With r²SCAN+rVV10, we obtain for LuCoSn (Pnma) a bulk modulus of 84 GPa.
Calculations on LiEu2Al (P4/mmm) with r²SCAN+rVV10 yield a bulk modulus of 24 GPa.
With r²SCAN, we obtain for Zr$_3$Mn$_2$Ga$_6$ (Pmmn) a net magnetic moment of 0.00 μB per atom.
Calculations on Ca$_2$BN (C2/m) with r²SCAN yield a shear modulus of 26 GPa and a Young's modulus of 65 GPa.